First-principles data

We ran r2SCAN molecular dynamics on one impact of a neutral 25 eV Ar atom on H-terminated Si(110) (one H per surface Si atom) (normal incidence, aimed 0.1 Å from the highest Si atom, on a line passing 0.91 Å from an H 1.2 Å above the top and 0.10 Å from an Si at the top, slab at 0 K) (remark: one trajectory, not a mean) and found that its kinetic energy of the remaining atoms at the end of the simulation (381 fs) is 6.58 eV, its potential energy change at the end of the simulation (381 fs) is 12.89 eV and its heat carried away to the surrounding material via damping during the entire 381 fs simulation is 4.51 eV.